A substitutional Cu impurity at the Ge site (Cu_Ge) in hexagonal Mn3Ge in P63/mmc (site fraction 1/6) was studied in r2SCAN, where its unit cell dimension a equals 5.475 Å, its unit-cell parameter c equals 4.408 Å, its ⟨d_NN⟩ (dopant site, 12-fold coordination) equals 2.713 Å and its volume change per atom equals 1.720 %.

Within r2SCAN, a substitutional As impurity at the Co site (As_Co) in trigonal Co2AlSi2 in P-3m1 (8.33% As doping) is found to have an electronic density of states near the Fermi level (within about 0.4 eV) of 0.259 states/eV per atom.

A neutral Cu vacancy defect (Vac_Cu) in a sheet of CuI (supercell of 36 atoms, under iodine-rich conditions) was studied in PET-OMat-S (machine-learned potential), where its defect formation energy equals -0.83 eV.

A15 Mo3Ge was studied in SG4, where its electronic density of states near the Fermi level (within about 0.4 eV) equals 0.510 states/eV per atom.

Within PBEsol+SOC, a film with its surfaces parallel to the (001) planes of InSn2 (~7 Å thick, outermost Sn replaced by Sb) (remark: doubtful) is found to have an electronic density of states near the Fermi level (within about 0.2 eV) of 0.754 states/eV per atom.

Within LDA, a neutral O interstitial defect (O_i) in cubic YSc7 in Fm-3m (supercell of 32 atoms) is found to have an electronic density of states near the Fermi level (within about 0.4 eV) of 1.787 states/eV per atom.

Within SevenNet-l3i5 (machine-learned potential), NaCuCd4In2S8 in Amm2 is found to have a K_0 of 50 GPa.

Within r2SCAN, tetragonal Zn4O3S in I-42m is found to have a unit cell dimension a of 4.790 Å and a unit-cell parameter c of 9.394 Å.